Computed values

crystal & system & method & remark & desorption energy E_des of the volatile product [eV] \\
\hline
α-cristobalite SiO2 (101) slab, Si-CH3 coverage 4.9 nm⁻² & etch step (*O)3Si(CH3) + HF(g) + HF(g) → (*O)2SiF(CH3) + *OH + HF(g) (HF breaking the Si-O back bond, with a second HF as the proton's relay), simulation box with 1.63 nm² in-plane area & HSE06-D3(BJ)//r2SCAN+rVV10 with a CCSD(T) cluster correction & not checked against measurements; a better way to the gas may need less & 0.15 \\